Simulation summary

gaseous TeO2F, name: fluorodioxotellurium by G0W0@ωB97X-D3(BJ)//ωB97X-D3(BJ) (remark: not checked against measurements) → negative of the energy of occupied level 7 relative to vacuum, counted from the highest, degenerate levels grouped 14.7 eV, negative of the energy of occupied level 8 relative to vacuum, counted from the highest, degenerate levels grouped 15.6 eV, negative of the energy of occupied level 9 relative to vacuum, counted from the highest, degenerate levels grouped 15.9 eV, negative of the energy of occupied level 10 relative to vacuum, counted from the highest, degenerate levels grouped 16.1 eV, negative of the energy of occupied level 11 relative to vacuum, counted from the highest, degenerate levels grouped 16.3 eV, negative of the energy of occupied level 12 relative to vacuum, counted from the highest, degenerate levels grouped 16.7 eV
gaseous NbCl5(AsH3), name: (arsine)pentachloroniobium by G0W0@ωB97X-D3(BJ)//ωB97X-D3(BJ) (remark: not checked against measurements) → negative of the energy of occupied level 7 relative to vacuum, counted from the highest, degenerate levels grouped 14.0 eV, negative of the energy of occupied level 8 relative to vacuum, counted from the highest, degenerate levels grouped 14.0 eV, negative of the energy of occupied level 9 relative to vacuum, counted from the highest, degenerate levels grouped 14.2 eV, negative of the energy of occupied level 10 relative to vacuum, counted from the highest, degenerate levels grouped 14.6 eV, negative of the energy of occupied level 11 relative to vacuum, counted from the highest, degenerate levels grouped 22.1 eV, negative of the energy of occupied level 12 relative to vacuum, counted from the highest, degenerate levels grouped 24.7 eV
gaseous SiCl3(NHMe), name: trichloro(methylamino)silane by G0W0@ωB97X-D3(BJ)//ωB97X-D3(BJ) → negative of the energy of occupied level 7 relative to vacuum, counted from the highest, degenerate levels grouped 14.5 eV, negative of the energy of occupied level 8 relative to vacuum, counted from the highest, degenerate levels grouped 15.6 eV, negative of the energy of occupied level 9 relative to vacuum, counted from the highest, degenerate levels grouped 16.8 eV, negative of the energy of occupied level 10 relative to vacuum, counted from the highest, degenerate levels grouped 18.4 eV
gaseous Mo(NtBu)Cl2, name: (tert-butylimido)dichloromolybdenum by G0W0@ωB97X-D3(BJ)//ωB97X-D3(BJ) (remark: not checked against measurements) → negative of the energy of occupied level 7 relative to vacuum, counted from the highest, degenerate levels grouped 11.9 eV, negative of the energy of occupied level 8 relative to vacuum, counted from the highest, degenerate levels grouped 12.2 eV, negative of the energy of occupied level 9 relative to vacuum, counted from the highest, degenerate levels grouped 12.7 eV, negative of the energy of occupied level 10 relative to vacuum, counted from the highest, degenerate levels grouped 13.1 eV, negative of the energy of occupied level 11 relative to vacuum, counted from the highest, degenerate levels grouped 13.1 eV, negative of the energy of occupied level 12 relative to vacuum, counted from the highest, degenerate levels grouped 13.3 eV
gaseous RuF(NH2), name: amidofluororuthenium by G0W0@ωB97X-D3(BJ)//ωB97X-D3(BJ) (remark: not checked against measurements) → negative of the energy of occupied level 7 relative to vacuum, counted from the highest, degenerate levels grouped 11.9 eV, negative of the energy of occupied level 8 relative to vacuum, counted from the highest, degenerate levels grouped 12.1 eV, negative of the energy of occupied level 9 relative to vacuum, counted from the highest, degenerate levels grouped 12.7 eV, negative of the energy of occupied level 10 relative to vacuum, counted from the highest, degenerate levels grouped 13.0 eV, negative of the energy of occupied level 11 relative to vacuum, counted from the highest, degenerate levels grouped 13.1 eV, negative of the energy of occupied level 12 relative to vacuum, counted from the highest, degenerate levels grouped 14.1 eV
gaseous MoO2Cl(OH), name: chloro(hydroxo)dioxomolybdenum by G0W0@ωB97X-D3(BJ)//ωB97X-D3(BJ) (remark: not checked against measurements) → negative of the energy of occupied level 7 relative to vacuum, counted from the highest, degenerate levels grouped 14.2 eV, negative of the energy of occupied level 8 relative to vacuum, counted from the highest, degenerate levels grouped 14.9 eV, negative of the energy of occupied level 9 relative to vacuum, counted from the highest, degenerate levels grouped 15.3 eV, negative of the energy of occupied level 10 relative to vacuum, counted from the highest, degenerate levels grouped 18.5 eV, negative of the energy of occupied level 11 relative to vacuum, counted from the highest, degenerate levels grouped 25.0 eV, negative of the energy of occupied level 12 relative to vacuum, counted from the highest, degenerate levels grouped 28.8 eV
gaseous Pt(CO)2(CNMe), name: dicarbonyl(methyl isocyanide)platinum by G0W0@ωB97X-D3(BJ)//ωB97X-D3(BJ) (remark: not checked against measurements) → negative of the energy of occupied level 7 relative to vacuum, counted from the highest, degenerate levels grouped 15.4 eV, negative of the energy of occupied level 8 relative to vacuum, counted from the highest, degenerate levels grouped 15.4 eV, negative of the energy of occupied level 9 relative to vacuum, counted from the highest, degenerate levels grouped 16.3 eV, negative of the energy of occupied level 10 relative to vacuum, counted from the highest, degenerate levels grouped 16.9 eV, negative of the energy of occupied level 11 relative to vacuum, counted from the highest, degenerate levels grouped 18.5 eV, negative of the energy of occupied level 12 relative to vacuum, counted from the highest, degenerate levels grouped 18.8 eV
gaseous BF2I, name: difluoroiodoborane by G0W0@ωB97X-D3(BJ)//ωB97X-D3(BJ) (remark: not checked against measurements) → negative of the energy of occupied level 7 relative to vacuum, counted from the highest, degenerate levels grouped 20.6 eV, negative of the energy of occupied level 8 relative to vacuum, counted from the highest, degenerate levels grouped 22.3 eV, negative of the energy of occupied level 9 relative to vacuum, counted from the highest, degenerate levels grouped 38.5 eV, negative of the energy of occupied level 10 relative to vacuum, counted from the highest, degenerate levels grouped 39.3 eV
gaseous Mo(Me-amd)2, name: bis(N,N'-dimethylacetamidinato)molybdenum by G0W0@ωB97X-D3(BJ)//ωB97X-D3(BJ) (remark: not checked against measurements) → negative of the energy of occupied level 7 relative to vacuum, counted from the highest, degenerate levels grouped 8.5 eV, negative of the energy of occupied level 8 relative to vacuum, counted from the highest, degenerate levels grouped 9.2 eV, negative of the energy of occupied level 9 relative to vacuum, counted from the highest, degenerate levels grouped 10.0 eV, negative of the energy of occupied level 10 relative to vacuum, counted from the highest, degenerate levels grouped 10.3 eV, negative of the energy of occupied level 11 relative to vacuum, counted from the highest, degenerate levels grouped 10.6 eV, negative of the energy of occupied level 12 relative to vacuum, counted from the highest, degenerate levels grouped 11.2 eV
gaseous CF2I, name: difluoroiodomethyl radical by G0W0@ωB97X-D3(BJ)//ωB97X-D3(BJ) (remark: not checked against measurements) → negative of the energy of occupied level 7 relative to vacuum, counted from the highest, degenerate levels grouped 16.8 eV, negative of the energy of occupied level 8 relative to vacuum, counted from the highest, degenerate levels grouped 18.0 eV, negative of the energy of occupied level 9 relative to vacuum, counted from the highest, degenerate levels grouped 18.4 eV, negative of the energy of occupied level 10 relative to vacuum, counted from the highest, degenerate levels grouped 18.9 eV, negative of the energy of occupied level 11 relative to vacuum, counted from the highest, degenerate levels grouped 20.0 eV, negative of the energy of occupied level 12 relative to vacuum, counted from the highest, degenerate levels grouped 22.0 eV
gaseous Ru(acac)3, name: tris(acetylacetonato)ruthenium by G0W0@ωB97X-D3(BJ)//ωB97X-D3(BJ) (remark: not checked against measurements) → negative of the energy of occupied level 7 relative to vacuum, counted from the highest, degenerate levels grouped 8.4 eV, negative of the energy of occupied level 8 relative to vacuum, counted from the highest, degenerate levels grouped 8.5 eV, negative of the energy of occupied level 9 relative to vacuum, counted from the highest, degenerate levels grouped 8.6 eV, negative of the energy of occupied level 10 relative to vacuum, counted from the highest, degenerate levels grouped 9.2 eV, negative of the energy of occupied level 11 relative to vacuum, counted from the highest, degenerate levels grouped 9.5 eV, negative of the energy of occupied level 12 relative to vacuum, counted from the highest, degenerate levels grouped 10.1 eV
gaseous GeCl2(OEt), name: dichloro(ethoxo)germanium by G0W0@ωB97X-D3(BJ)//ωB97X-D3(BJ) (remark: not checked against measurements) → negative of the energy of occupied level 7 relative to vacuum, counted from the highest, degenerate levels grouped 12.1 eV, negative of the energy of occupied level 8 relative to vacuum, counted from the highest, degenerate levels grouped 12.4 eV, negative of the energy of occupied level 9 relative to vacuum, counted from the highest, degenerate levels grouped 12.6 eV, negative of the energy of occupied level 10 relative to vacuum, counted from the highest, degenerate levels grouped 13.0 eV, negative of the energy of occupied level 11 relative to vacuum, counted from the highest, degenerate levels grouped 13.4 eV, negative of the energy of occupied level 12 relative to vacuum, counted from the highest, degenerate levels grouped 13.9 eV
gaseous TiF4(NHMe2), name: (dimethylamine)tetrafluorotitanium by G0W0@ωB97X-D3(BJ)//ωB97X-D3(BJ) (remark: not checked against measurements) → negative of the energy of occupied level 7 relative to vacuum, counted from the highest, degenerate levels grouped 15.1 eV, negative of the energy of occupied level 8 relative to vacuum, counted from the highest, degenerate levels grouped 15.2 eV, negative of the energy of occupied level 9 relative to vacuum, counted from the highest, degenerate levels grouped 15.4 eV, negative of the energy of occupied level 10 relative to vacuum, counted from the highest, degenerate levels grouped 15.9 eV, negative of the energy of occupied level 11 relative to vacuum, counted from the highest, degenerate levels grouped 16.5 eV, negative of the energy of occupied level 12 relative to vacuum, counted from the highest, degenerate levels grouped 17.1 eV
gaseous AlMe(OEt), name: ethoxo(methyl)aluminium by G0W0@ωB97X-D3(BJ)//ωB97X-D3(BJ) (remark: not checked against measurements) → negative of the energy of occupied level 7 relative to vacuum, counted from the highest, degenerate levels grouped 13.7 eV, negative of the energy of occupied level 8 relative to vacuum, counted from the highest, degenerate levels grouped 13.9 eV, negative of the energy of occupied level 9 relative to vacuum, counted from the highest, degenerate levels grouped 14.4 eV, negative of the energy of occupied level 10 relative to vacuum, counted from the highest, degenerate levels grouped 15.9 eV, negative of the energy of occupied level 11 relative to vacuum, counted from the highest, degenerate levels grouped 16.4 eV, negative of the energy of occupied level 12 relative to vacuum, counted from the highest, degenerate levels grouped 20.3 eV
gaseous Ru(C2H4)(CO)4, name: tetracarbonyl(ethylene)ruthenium by G0W0@ωB97X-D3(BJ)//ωB97X-D3(BJ) (remark: not checked against measurements) → negative of the energy of occupied level 7 relative to vacuum, counted from the highest, degenerate levels grouped 14.6 eV, negative of the energy of occupied level 8 relative to vacuum, counted from the highest, degenerate levels grouped 15.5 eV, negative of the energy of occupied level 9 relative to vacuum, counted from the highest, degenerate levels grouped 15.7 eV, negative of the energy of occupied level 10 relative to vacuum, counted from the highest, degenerate levels grouped 15.8 eV, negative of the energy of occupied level 11 relative to vacuum, counted from the highest, degenerate levels grouped 16.0 eV, negative of the energy of occupied level 12 relative to vacuum, counted from the highest, degenerate levels grouped 16.4 eV
gaseous MoO(NMe2), name: (dimethylamido)oxomolybdenum by G0W0@ωB97X-D3(BJ)//ωB97X-D3(BJ) (remark: not checked against measurements) → negative of the energy of occupied level 7 relative to vacuum, counted from the highest, degenerate levels grouped 11.3 eV, negative of the energy of occupied level 8 relative to vacuum, counted from the highest, degenerate levels grouped 11.9 eV, negative of the energy of occupied level 9 relative to vacuum, counted from the highest, degenerate levels grouped 12.0 eV, negative of the energy of occupied level 10 relative to vacuum, counted from the highest, degenerate levels grouped 12.2 eV, negative of the energy of occupied level 11 relative to vacuum, counted from the highest, degenerate levels grouped 12.3 eV, negative of the energy of occupied level 12 relative to vacuum, counted from the highest, degenerate levels grouped 12.8 eV
gaseous CH2Br, name: bromomethyl radical by G0W0@ωB97X-D3(BJ)//ωB97X-D3(BJ) (remark: not checked against measurements) → negative of the energy of occupied level 7 relative to vacuum, counted from the highest, degenerate levels grouped 16.0 eV, negative of the energy of occupied level 8 relative to vacuum, counted from the highest, degenerate levels grouped 16.3 eV, negative of the energy of occupied level 9 relative to vacuum, counted from the highest, degenerate levels grouped 20.8 eV, negative of the energy of occupied level 10 relative to vacuum, counted from the highest, degenerate levels grouped 21.7 eV, negative of the energy of occupied level 11 relative to vacuum, counted from the highest, degenerate levels grouped 25.9 eV
gaseous GeH2(SMe2), name: (dimethyl sulfide)dihydridogermanium by G0W0@ωB97X-D3(BJ)//ωB97X-D3(BJ) → negative of the energy of occupied level 7 relative to vacuum, counted from the highest, degenerate levels grouped 15.6 eV, negative of the energy of occupied level 8 relative to vacuum, counted from the highest, degenerate levels grouped 16.2 eV, negative of the energy of occupied level 9 relative to vacuum, counted from the highest, degenerate levels grouped 16.8 eV
gaseous RuF3, name: ruthenium trifluoride by G0W0@ωB97X-D3(BJ)//ωB97X-D3(BJ) (remark: not checked against measurements) → negative of the energy of occupied level 7 relative to vacuum, counted from the highest, degenerate levels grouped 14.6 eV, negative of the energy of occupied level 8 relative to vacuum, counted from the highest, degenerate levels grouped 15.0 eV, negative of the energy of occupied level 9 relative to vacuum, counted from the highest, degenerate levels grouped 15.3 eV, negative of the energy of occupied level 10 relative to vacuum, counted from the highest, degenerate levels grouped 15.4 eV, negative of the energy of occupied level 11 relative to vacuum, counted from the highest, degenerate levels grouped 16.0 eV, negative of the energy of occupied level 12 relative to vacuum, counted from the highest, degenerate levels grouped 16.8 eV
gaseous SeO2(OH), name: hydroxodioxoselenium by G0W0@ωB97X-D3(BJ)//ωB97X-D3(BJ) (remark: not checked against measurements) → negative of the energy of occupied level 7 relative to vacuum, counted from the highest, degenerate levels grouped 13.8 eV, negative of the energy of occupied level 8 relative to vacuum, counted from the highest, degenerate levels grouped 14.8 eV, negative of the energy of occupied level 9 relative to vacuum, counted from the highest, degenerate levels grouped 15.5 eV, negative of the energy of occupied level 10 relative to vacuum, counted from the highest, degenerate levels grouped 15.7 eV, negative of the energy of occupied level 11 relative to vacuum, counted from the highest, degenerate levels grouped 16.1 eV, negative of the energy of occupied level 12 relative to vacuum, counted from the highest, degenerate levels grouped 16.2 eV
gaseous AlH(nPr), name: hydrido(propyl)aluminium by G0W0@ωB97X-D3(BJ)//ωB97X-D3(BJ) (remark: not checked against measurements) → negative of the energy of occupied level 7 relative to vacuum, counted from the highest, degenerate levels grouped 13.1 eV, negative of the energy of occupied level 8 relative to vacuum, counted from the highest, degenerate levels grouped 13.5 eV, negative of the energy of occupied level 9 relative to vacuum, counted from the highest, degenerate levels grouped 14.0 eV, negative of the energy of occupied level 10 relative to vacuum, counted from the highest, degenerate levels grouped 15.4 eV, negative of the energy of occupied level 11 relative to vacuum, counted from the highest, degenerate levels grouped 16.0 eV, negative of the energy of occupied level 12 relative to vacuum, counted from the highest, degenerate levels grouped 19.4 eV
gaseous SiH2Me2, name: dimethylsilane by G0W0@ωB97X-D3(BJ)//ωB97X-D3(BJ) (remark: not checked against measurements) → negative of the energy of occupied level 7 relative to vacuum, counted from the highest, degenerate levels grouped 22.4 eV, negative of the energy of occupied level 8 relative to vacuum, counted from the highest, degenerate levels grouped 23.0 eV
gaseous MoCl3(NEtMe), name: trichloro(ethylmethylamido)molybdenum by G0W0@ωB97X-D3(BJ)//ωB97X-D3(BJ) (remark: not checked against measurements) → negative of the energy of occupied level 7 relative to vacuum, counted from the highest, degenerate levels grouped 11.7 eV, negative of the energy of occupied level 8 relative to vacuum, counted from the highest, degenerate levels grouped 12.2 eV, negative of the energy of occupied level 9 relative to vacuum, counted from the highest, degenerate levels grouped 12.3 eV, negative of the energy of occupied level 10 relative to vacuum, counted from the highest, degenerate levels grouped 12.6 eV, negative of the energy of occupied level 11 relative to vacuum, counted from the highest, degenerate levels grouped 13.0 eV, negative of the energy of occupied level 12 relative to vacuum, counted from the highest, degenerate levels grouped 13.2 eV
gaseous MoSF2, name: difluorosulfidomolybdenum by G0W0@ωB97X-D3(BJ)//ωB97X-D3(BJ) (remark: not checked against measurements) → negative of the energy of occupied level 7 relative to vacuum, counted from the highest, degenerate levels grouped 12.3 eV, negative of the energy of occupied level 8 relative to vacuum, counted from the highest, degenerate levels grouped 14.8 eV, negative of the energy of occupied level 9 relative to vacuum, counted from the highest, degenerate levels grouped 15.3 eV, negative of the energy of occupied level 10 relative to vacuum, counted from the highest, degenerate levels grouped 15.6 eV, negative of the energy of occupied level 11 relative to vacuum, counted from the highest, degenerate levels grouped 16.2 eV, negative of the energy of occupied level 12 relative to vacuum, counted from the highest, degenerate levels grouped 21.4 eV